Simulation summary

Task: estimate the HSE06 on r2SCAN geometries result for an In atom (neighbours O at 2.11, 2.14, 2.16, 2.21, 2.28 and 2.44 Å; nearest metal Ga at 3.15 Å; 3.12 Å from the defect) at interstitial H (charge +1; as a hydroxyl; nearest metals Zn at 2.2 Å, In at 2.4 Å, In at 2.6 Å, Ga at 2.6 Å and In at 2.9 Å) in non-crystalline In–Ga–Zn oxide with [In]:[Ga]:[Zn] = 3:1:1 (remark: such values missed their lab check, which had only other elements; a learned potential made the glass).
Answer: quadrupole coupling constant C_Q of ¹¹⁵In -230 MHz and quadrupolar asymmetry parameter η_Q 0.57

Task: estimate the r²SCAN result for an In atom (bonded to 6 O; 3.75 Å from the defect) at interstitial H (charge +1; as a hydroxyl; nearest metals Ga at 2.5 Å, In at 2.6 Å, In at 2.8 Å, In at 3.1 Å and In at 3.3 Å) in non-crystalline In–Ga–Zn oxide with [In]:[Ga]:[Zn] = 3:2:1 (remark: such values missed their lab check, which had only other elements; a learned potential made the glass).
Answer: quadrupole coupling constant C_Q of ¹¹⁵In -244 MHz and quadrupolar asymmetry parameter η_Q 0.41

Q: What does HSE06 on r2SCAN geometries give for an In atom (bonded to 6 O; 2.57 Å from the defect) at an O vacancy with one H 4.0 Å away (charge -1; as H on metal; the missing O was bonded to 2 In and 1 Ga; the metals nearest to the vacant site are Zn at 1.7 Å, In at 2.0 Å, In at 2.5 Å, Zn at 3.0 Å and Ga at 3.5 Å) in InGaZnO₄ quenched into the amorphous state at 270 K ps⁻¹ (remark: such values missed their lab check, which had only other elements; a learned potential made the glass; it may ionize in a larger cell; metals trap two of the electrons, and in HSE06 such forms are almost never as stable as charge +1; the sign means little, as η is near 1)?
A: The quadrupole coupling constant C_Q of ¹¹⁵In is -324 MHz.

Q: What does LAK on r2SCAN geometries give for an In atom (bonded to 5 O; to 6 O without the defect; 2.16 Å from the defect) at an O vacancy (charge +2; the missing O was bonded to 3 In and 1 Zn; nearest metals Zn at 2.1 Å, In at 2.2 Å, In at 2.4 Å, In at 2.6 Å and In at 3.5 Å) in amorphous In-Ga-Zn oxide (In:Ga:Zn = 2:1:3) (remark: such values missed their lab check, which had only other elements; a learned potential made the glass; includes a lasting rearrangement of the glass)?
A: The quadrupole coupling constant C_Q of ¹¹⁵In is 242 MHz.